{"formula": "YZr₂N₃", "sg": "I4/mmm, no. 139", "case": "single titanium impurity atom", "xc": "r²SCAN", "E_sol(Ti) [eV]": -2.04, "enthalpy of solution of Ti at saturation [eV]": 0.37, "ΔV per Ti atom [Å³]": -9.7}